DFT results

According to LAK, interstitial B in a heterostructure of amorphous HfO2 between TiN(001) electrodes (1.3 Å from the outermost atomic plane of the electrode at interface 1, 8.6×10¹³ cm⁻²) (remark: one site in one model; another form of the defect shifts it differently; only its sign was checked against measurements) has a change in n-type Schottky barrier height, ΔSBH_n (positive with rising EWF) of 0.02 eV.